DFT results

According to DFT-HSE06, C₁₀H₁₆Cl₆ (C2/c) has a theoretical bandgap of 6.88 eV. At the DFT-HSE06 level, CoFe2V3(PO4)6 (P1) shows a theoretical bandgap of 1.27 eV. At the DFT-HSE06 level, CeVO₄Cl (C2/m) shows a theoretical bandgap of 2.43 eV. At the DFT-HSE06 level, CaAu2F8 (I422) shows a theoretical bandgap of 4.19 eV.